Crystal & Case & Functional & Remark & Solute segregation energy with respect to the most stable solute site in bulk W (negative for attraction) [eV] \\
\hline
interstitial C at the asymmetric 35.4° grain boundary (1 -4 1)/(-11 -4 5) (Σ27) in bcc W & site ranked 3 of 77 from the most stable by a learned potential, 0.78 solute atoms per nm² & RPBE & not checked against measurements; the solute changed the boundary's structure & -2.46 \\